DFT results

Compound	Symmetry	Theory	Density of states within about 0.4 eV of the Fermi energy [states/eV per atom]	ω<sub>max</sub>(Γ) of the simulation cell [1/cm]
Y4AsBi3	Cmmm	HSE06	0.108	191.2